DFT results

Compound	Space group	Case	Method	Theoretical E_gap [eV]	experiment
trigonal Al2 Co8 Nb1 Ti1	P3m1, #156	-	DFT (LDA)	0.00	-
γ-Si3N4	Fd-3m, #227	-	DFT (LDA)	3.27	band gap = 4.8 eV (c (cubic))
cubic Bi1 Cr1 Pb1 Se6 Sr1	F-43m, #216	-	WC	0.00	-
monoclinic ordered Ta0.5Nb0.5Si2	P2, #3	strained +1.12% in shear between [001] and [100]	DFT-r2SCAN	0.00	-
monoclinic ordered Ga0.25Al0.75P0.75As0.25	Cm, #8	(001) plane strained biaxially by +2%	DFT-PBE	1.35	-
tetragonal K1 Ni1 P1 S4	P42/mnm, #136	(001) plane strained biaxially by +1%	DFT-PBE	0.83	-
Mg2SSe	P4/mmm	-	HSE06@PBE	3.14	-
hexagonal S2 Se2 Ta1 W1	P-6m2, #187	strained +3.38% in shear between [11-20] and [0001]	LDA (VWN)	0.00	-
orthorhombic Al1 O4 Ta1	Cmmm, #65	strained +3.6% in shear between [100] and [001]	HSE06@PBE	3.74	-
TiMoS4	P-6m2	+0.75% uniaxial strain along [1-100]	PBE+D3(BJ)	0.00	-
monoclinic Ir2 Ni1 Pt1 Si4	Pm, #6	-3% biaxial strain in (001), no Poisson relaxation	DFT-PBE	0.00	-
orthorhombic Fe2 Ni2 Pd1 Pt3	Pmm2, #25	-2.4% strain applied along the [001] axis	DFT-PBEsol	0.00	-